Simulation summary

| Formula | Symmetry | Case | Method | Remark | Result |
|---|---|---|---|---|---|
| non-crystalline SiO2 with 4.1 surface OH per nm² | - | reaction O-Si(OEt)3* + H2O → O-Si(OH)(OEt)2* + EtOH (co-reactant's ligand exchange; following O-H* + Si(OEt)4 → O-Si(OEt)3* + EtOH; the grafted Si is bonded to one O of the surface), surface supercell of 1.45 nm² | transition-state theory on rev-vdW-DF2//r2SCAN+rVV10 | r2SCAN+rVV10 missed its lab check on barriers; a higher saddle may lie on the way; a lower path may exist; one patch of a glass that a learned potential made | log10 of the rate of crossing the barrier in s⁻¹ (from the gas at 1 Torr, per free site, 100 °C) -6.5; log10 of the rate of crossing the barrier in s⁻¹ (from the gas at 1 Torr, per free site, 200 °C) -4.9; log10 of the rate of crossing the barrier in s⁻¹ (from the gas at 1 Torr, per free site, 300 °C) -3.9; log10 of the rate of crossing the barrier in s⁻¹ (from the gas at 1 Torr, per free site, 400 °C) -3.1; log10 of the rate constant of crossing the barrier in s⁻¹ (from the adsorbed state, 100 °C) -1.6; log10 of the rate constant of crossing the barrier in s⁻¹ (from the adsorbed state, 200 °C) 1.1 |
| amorphous InGaZnO4 | - | O atom (neighbours Ga at 1.85 Å (which has 4 O), Ga at 1.86 Å (4 O), In at 2.13 Å (4 O); 2.95 Å from the defect) at an O vacancy (charge 0; the missing O was bonded to 3 In and 1 Ga; nearest metals In at 1.5 Å, In at 2.1 Å, Ga at 2.5 Å, In at 2.8 Å and Ga at 3.5 Å) | LAK ΔSCF on r2SCAN geometries | not checked against measurements; a learned potential made the glass | core-level O 1s binding-energy shift (relative to its element's mean in the defect-free film) 0.37 eV |
| extra Na atom in FSG dielectric (SiOF) (7% F) | - | +1 charge state, Fermi level at the middle of the gap, averaged over supercells using the most stable site in each | r2SCAN | not checked against measurements; the glass is a bond-switching model | solution energy (against bulk Na) -1.91 eV; solution energy (against a free Na atom) -2.99 eV |
| bare C54 TiSi2(001) surface | - | MoO2Cl2 adsorbed on a full inhibitor layer of pyridine (bound by pyridine → C5H4N* + H*; 3.8 per nm²), less one molecule per cell,, supercell area of 1.57 nm² | r2SCAN+rVV10 | the slab has a lower form | shortest distance from the molecule's Mo to an inhibitor's N 2.31 Å; shortest distance from the molecule's Mo to an inhibitor's C 2.22 Å; shortest distance from the molecule's O to the surface's Ti 1.90 Å; height of the precursor's Mo above the undisturbed layer's top heavy atom -0.9 Å; net Bader charge of the adsorbed molecule -0.94 e |
| gas-phase dissociative electron attachment e⁻ + AlCl(OiPr) → AlCl⁻ + OiPr | - | - | CCSD(T)//ωB97X-D3(BJ) | not checked against measurements | thermochemical threshold energy at 0 K 2.78 eV |
| non-crystalline HfO2 with 6.7 surface OH groups per square nanometer | - | reaction [C6H6N]* + HfCl4 → Cl* + [C6H6N]HfCl3 at a full inhibitor layer of aniline (bound by aniline + OH* → C6H6N* + H2O; 4.2 per nm²), supercell area of 1.19 nm² | HSE06-D3(BJ)//r2SCAN+rVV10 | not checked against measurements; from a constrained structure, not a true saddle; one patch of a glass that a learned potential made | transition-state energy (relative to the separated reactants) 0.54 eV; activation barrier (from the adsorbed state) 1.22 eV |
| nitrided Si(001)/SiO2 stack | - | added S atom (bonded to 2 Si at 2.10 Å with an angle of 108°; 2.1 Å into the amorphous SiO2 from the interface) at an N dangling bond (backed by two Si) with S in place of the N (charge 0; 2.1 Å into the amorphous SiO2 from the interface) in a stack | HSE06 | one small model of the interface | intrinsic-atomic-orbital (IAO) charge of S (ground state) -0.45 e |
| Pd5CdP | P4/mmm | r2SCAN structure | LAK + Boltzmann transport with a constant mean free path | not checked against measurements | transverse orbital magnetoresistance Δρ/ρ (averaged over three axes, with field times mean free path at 100 T nm) 1.3 %; transverse orbital magnetoresistance Δρ/ρ (averaged over three axes, with field times mean free path at 1000 T nm) 39 %; longitudinal orbital magnetoresistance Δρ/ρ (averaged over three axes, with field times mean free path at 100 T nm) 0.51 %; longitudinal orbital magnetoresistance Δρ/ρ (averaged over three axes, with field times mean free path at 1000 T nm) 12 % |
| SiCl2 adsorbed on OH-terminated amorphous Al2O3 (7.2 OH nm⁻²) | - | molecular adsorption, coverage 0.90 nm⁻² | HSE06-D3//r2SCAN+rVV10 | not checked against measurements; one small patch, and a learned potential made the glass; the surface is metastable, as it has a lower form; at best metastable, as a reacted form is lower in r2SCAN+rVV10; a bond of the surface opens | adsorption energy (negative if bound) -2.04 eV |
| diamond cubic Si | - | germanium-nitrogen pair (Ge_Si–N_i), charge 0, Cs symmetry, local vibrational mode: the 2nd highest of 3 found about its light atoms | r2SCAN | further local modes may be missing | harmonic wavenumber 778 cm-1; harmonic wavenumber (64-site cell, one k-point) 763 cm-1; harmonic wavenumber (¹⁵N in place of ¹⁴N at the defect's N) 759 cm-1 |
| gaseous Pb(Me)4 | - | from the crystal with space group Pa-3, 8 formula units per primitive cell | rev-vdW-DF2 | - | dipole moment 0.00 D; lowest harmonic wavenumber 13 cm-1; mean Pb-C bond length 2.260 Å |
| H abstraction from SiH4* forming SiH3* and H* on Ru(0001) functionalized with 1.9 acac per nm² | - | 1.59 nm² cell, acac: acetylacetonate | RPBE//rev-vdW-DF2 | a bond is so stretched that an adsorbate may be little more than its pieces | reverse activation barrier from the separately adsorbed products 0.33 eV |
| Ga (single atom) / free-standing 1L h-BN with one V_B | - | - | RPBE on r2SCAN+rVV10 geometries | the same calculation in r2SCAN+rVV10 missed its lab check | binding energy (at its deepest site, against the free atom, positive if bound) 7.73 eV; energy relative to the free atom (at the transition state for passing through) -7.01 eV; energy relative to an adatom on the pristine sheet (at its deepest site) -7.81 eV; energy relative to an adatom on the pristine sheet (at the transition state for passing through) -7.09 eV |
| free-standing (100) slab of nonpolar orthorhombic (Pbcn) ZrO2 with 6 cation layers | - | indexing cell: 5.0 × 5.6 × 5.2 Å, in-plane lattice: relaxed, reference area: as cut, surfaces: bare | r2SCAN+rVV10 | not checked against measurements; the Pbcn crystal isn't quite a minimum; the film left that phase as it relaxed, and what it became depends on the search | spacing between cation layers 1 and 2 (counted from the face with the higher vacuum level) 2.549 Å; spacing between cation layers 2 and 3 (counted from the face with the higher vacuum level) 2.715 Å; spacing between cation layers 3 and 4 (counted from the face with the higher vacuum level) 2.372 Å; spacing between cation layers 4 and 5 (counted from the face with the higher vacuum level) 2.725 Å; spacing between cation layers 5 and 6 (counted from the face with the higher vacuum level) 2.305 Å |
| Si2N2O on a Si(001) substrate | - | Si dangling bond (backed by three Si, a centre of the Pb family) near the interface, 0.8 Å into the Si from interface 1, total charge 0, reaction: Si-H → H in one of that atom's back bonds | HISS + transition-state theory with a kT/h prefactor | one path at one site in one model; the same calculation in HSE06 missed its lab check | log10 of the zero-point-corrected forward rate per second (at 125 °C) -10.5; log10 of the zero-point-corrected forward rate per second (at 400 °C) -0.7 |
| CoSi2 | Fm-3m | fluorite-type structure, under a constant hydrostatic pressure of 8 GPa, in tension along [111], other stresses relaxed, stress and strain counted from the hydrostatic state | r2SCAN | the structure may change to another form before the highest stress | volume change (at 10% tensile strain) 3.2 %; volume change (at 12.5% tensile strain) 4.3 %; volume change (at 15% tensile strain) 5.6 %; volume change (at 17.5% tensile strain) 6.9 %; volume change (at 20% tensile strain) 8.2 %; volume change (at 22.5% tensile strain) 9.5 % |